Calculated properties

KP2N3F2 (Pnc2) by hybrid DFT (HSE06) => calculated band gap 6.34 eV
ZrAg2Cs2Te4 (C222) by DFT (r2SCAN) => energy of formation -0.96 eV per atom
Ca2Hg (Pnma) by r2SCAN+rVV10 => width of the clear window above the lowest plasmon 0.00 eV, width of the hyperbolic range of photon energy 0.00 eV, chroma C* 1, lightness L* 85, redness a* -1, yellowness b* 0.00
N3H20Si4Cl3 (P2), gap: HSE06, wavelength: 589, thickness: 500 by r2SCAN+rVV10 with independent particles and HSE06's gap, where absorption reaches 1 per μm => photon energy at which absorption reaches 1 per μm 3.93 eV
CsTlSe (P3m1) by r2SCAN+rVV10 => volume 39.2 Å³ per atom
MgNaF3 (Pm-3m) by DFT (r2SCAN) => density 2.95 g/cm³, energy above competing phases 50 meV/atom, cohesive energy 4.55 eV/atom [measured: MgNaF3 (neighborite, Pnma): density = 3.03 g/cm³ (measured specific gravity)]
AgTiO4B (P63) by DFT (r2SCAN) => volume 13.1 Å³ per atom
In2Ca (P63/mmc) by r2SCAN with the coupling to phonons => Sommerfeld coefficient γ in r2SCAN 0.91 mJ/(mol K²)
PtPdSc2 (Fm-3m) by r2SCAN, for the best-conducting or the mean polarisation (remark: above a zero of ε1 at 2.58 eV that is too damped to count) => energy of the lowest plasmon for the best-conducting or the mean polarisation 11.01 eV
LiGe2N3 (Cmc21) by r2SCAN+rVV10 => volume 10.9 Å³ per atom
Ti2BiKO6 (R3) by DFT (r2SCAN) => density 5.90 g/cm³, cohesive energy 5.60 eV/atom [measured: K0.5Bi0.5TiO3 (alloy, tetragonal, P4mm): density = 5.77 g/cm³ (ceramic, 298 K, X-ray density, powder XRD Rietveld)]
CdCu2Y2 (Cmmm) by DFT (r2SCAN) => density 6.53 g/cm³, energy above competing phases -18 meV/atom, cohesive energy 3.74 eV/atom, states at Fermi level 0.61 per eV per atom
MoW2Se6 (P-62m) by r2SCAN, averaged at 300 K => mean hole mass 1.04 mₑ
Ca4Bi2O (I4/mmm) by r2SCAN+rVV10 => calculated least direct gap 1.45 eV
AuScGeTe3 (R3m) by r2SCAN+rVV10 => volume 27.7 Å³ per atom
Hg4BrF (I4mm) by r2SCAN+rVV10 => energy of formation -0.38 eV per atom